With vdW-DF-cx, we obtain for W in Fm-3m (remark: doubtful: the cell is unstable against strain in DFT) a C11 of 82.51 GPa, a C12 of 428.2 GPa and a C44 of -139.9 GPa.